First-principles data

α-cristobalite SiO₂(101) with 4.9 single Si-OH groups per nm², reaction O-WF5* + AlHMe2 → O-WHF4* + AlMe2F (ligand swap with a co-reactant; following O-H* + WF6 → O-WF5* + HF; the grafted W is bonded to one O of the surface), 1.63 nm² surface cell | transition-state theory on HSE06-D3(BJ)//r2SCAN+rVV10 (remark: not checked against measurements; the products lie above the transition state) | log₁₀ of the rate of crossing the barrier from the gas, per free site, in s⁻¹, at p = 1 Torr and T = 400 °C: 4.1 | log10 of the surface reaction rate constant in s⁻¹, starting from the adsorbed state, at 100 °C: 3.1 | log10 of the surface reaction rate constant in s⁻¹, starting from the adsorbed state, at 200 °C: 5.0 | log10 of the surface reaction rate constant in s⁻¹, starting from the adsorbed state, at 300 °C: 6.2 | log10 of the surface reaction rate constant in s⁻¹, starting from the adsorbed state, at 400 °C: 7.1
clean Si(001)-2x1, reaction SiH3CH3(g) → SiH2CH3* + H* (dissociative adsorption) at neighbouring atoms of two dimers in one row (bare Si and bare Si), 2.36 nm² surface cell | transition-state theory on rev-vdW-DF2//r2SCAN+rVV10 (remark: r2SCAN+rVV10 missed its lab check on barriers; a state with two lone dangling bonds may have a lower, spin-polarized form) | log₁₀ of the rate of crossing the barrier from the gas, per free site, in s⁻¹, at p = 1 Torr and T = 400 °C: 2.2 | log₁₀ of the rate of crossing the barrier from the gas, per free site, in s⁻¹, at p = 1 Torr and T = 600 °C: 2.2 | log₁₀ of the rate of crossing the barrier from the gas, per free site, in s⁻¹, at p = 1 Torr and T = 800 °C: 2.2 | log₁₀ of the rate of crossing the barrier from the gas, per free site, in s⁻¹, at p = 1 Torr and T = 1000 °C: 2.3 | log10 of the surface reaction rate constant in s⁻¹, starting from the adsorbed state, at 400 °C: 9.1 | log10 of the surface reaction rate constant in s⁻¹, starting from the adsorbed state, at 600 °C: 9.9